monoclinic zirconium oxide (P21/c, no. 14), H interstitial defect
functional: DD-RSH-CAM
nearest-neighbor H-O distance (charge state +1): 0.96 Å
nearest-neighbor H-Zr distance (charge state -1): 2.00 Å

magnesium aluminium oxide spinel, H interstitial defect
functional: DFT-HSE06
nearest-neighbor H-O distance (charge state +1): 0.98 Å
nearest-neighbor H-Mg distance (charge state -1): 1.64 Å

B-niobia, H interstitial defect
functional: DD-RSH-CAM
nearest-neighbor H-O distance (charge state +1): 0.96 Å
nearest-neighbor H-O distance (charge state 0): 0.96 Å
nearest-neighbor H-O distance (charge state -1): 0.96 Å

rhombohedral barium titanium oxide (R3m, no. 160), H interstitial defect
functional: DD-RSH-CAM
nearest-neighbor H-O distance (charge state +1): 0.95 Å
nearest-neighbor H-O distance (charge state 0): 0.95 Å

rhombohedral YOF (R-3m), interstitial H
functional: DD-RSH-CAM
nearest-neighbor H-O distance (charge state +1): 0.95 Å
nearest-neighbor H-O distance (charge state -1): 2.44 Å

macedonite (lead titanium oxide), H interstitial defect
functional: DFT-r2SCAN
nearest-neighbor H-O distance (charge state +1): 0.98 Å
nearest-neighbor H-Ti distance (charge state -1): 1.67 Å

HfSiO4 (I41/amd), interstitial H
functional: DFT-HSE06
nearest-neighbor H-O distance (charge state +1): 1.00 Å
nearest-neighbor H-Si distance (charge state -1): 1.60 Å

HfO2 (hafnium dioxide) (P42/nmc, no. 137), H interstitial defect
functional: DFT-HSE06
remark: this charge state isn't settled
nearest-neighbor H-O distance (charge state +1): 1.01 Å
nearest-neighbor H-Hf distance (charge state -1): 2.23 Å

α-beryllium monoxide, H interstitial defect
functional: DD-RSH-CAM
nearest-neighbor H-O distance (charge state +1): 0.94 Å
nearest-neighbor H-Be distance (charge state -1): 1.43 Å